Simulation summary

Y₈IrZn₂ (C2/m) by HSE06 (remark: doubtful: it includes the strain energy of another functional's geometry) → heat of formation -0.35 eV atom⁻¹
TiTa (Cmmm) by optPBE-vdW (remark: doubtful: it includes the strain energy of another functional's geometry) → heat of formation 0.08 eV atom⁻¹